Simulation summary

r2SCAN gives Bi2 Co1 Ti4 (space group I4/mcm) (remark: the magnetic order is undecided) a net magnetization of 0.00 μB/atom.
r²SCAN+rVV10 predicts that sulvanite-type Cu3VTe4 has an ε(0) of 11.4.
HSE06 predicts that Cd2SnGeP4 (space group I-4) has a calculated energy band gap of 1.47 eV.
r2SCAN gives La2NiOsO6 (space group R-3) an elongation of the Wulff shape of 1, an equilibrium crystal shape (ECS) flatness of 1.04, a largest {hkl} Wulff area fraction of 33 %, a Wulff-shape surface energy Σγ_hkl A_hkl/ΣA_hkl of 1.243 J/m², an E_f of a 5 nm nanoparticle of -2.328 eV/atom and a Wadell sphericity of the Wulff polyhedron of 0.95.
r²SCAN+U gives As4 Fe3 Mg3 O16 (space group P21/c) a calculated E_g (direct) of 2.20 eV.
r2SCAN gives CaYO2(O2) (space group Cm) a V/N of 13.9 Å³/atom.
r2SCAN predicts that Ag2 S3 (space group Fdd2) has a calculated density of 4.39 g/cm^3, a formation energy ΔE_cp relative to the most competing phases of 86 meV atom⁻¹ and a cohesive energy (E_coh) of 2.91 eV/atom.
r2SCAN predicts that Au3 O6 Pb1 (space group R-3) has a V/N of 14.4 Å³/atom.